[r²SCAN] amorphous multicomponent oxide with In, Ga and Zn cations in a mole ratio of 2:1:1, In atom (neighbours O at 2.06, 2.13, 2.19, 2.26 and 2.34 Å; nearest metal In at 3.04 Å; 2.49 Å from the defect) at an O vacancy (charge +1; the missing O was bonded to 4 In; nearest metals In at 1.9 Å, In at 2.3 Å, In at 2.5 Å, In at 2.7 Å and In at 3.6 Å) (remark: not checked against measurements; a learned potential made the glass; this method's Ga and In couplings were 30 to 70% too small in two measured radicals; the isotropic part lacks core polarization; this form is never the stable one in HSE06): isotropic ¹¹⁵In hyperfine coupling = 171 MHz, principal ¹¹⁵In hyperfine value (smallest in size) = 163 MHz, principal ¹¹⁵In hyperfine value (middle in size) = 164 MHz, principal ¹¹⁵In hyperfine value (largest in size) = 187 MHz
[LAK on r2SCAN geometries] underdense amorphous InGaZnO4 of density 5.24 g/cm³, In atom (neighbours O at 2.10, 2.15, 2.20 and 2.32 Å; nearest metal Zn at 3.15 Å; 2.25 Å from the defect) with the most spin in its sphere at an O vacancy holding one H (charge 0; as H on metal; the missing O was bonded to 1 In, 1 Ga and 1 Zn; nearest metals Zn at 2.1 Å, Ga at 2.2 Å, In at 2.3 Å, Zn at 2.8 Å and In at 3.0 Å) (remark: not checked against measurements; a learned potential made the glass; the isotropic part lacks core polarization; this form is never the stable one in HSE06): isotropic ¹¹⁵In hyperfine coupling = 6788 MHz, principal ¹¹⁵In hyperfine value (smallest in size) = 6696 MHz, principal ¹¹⁵In hyperfine value (middle in size) = 6707 MHz, principal ¹¹⁵In hyperfine value (largest in size) = 6962 MHz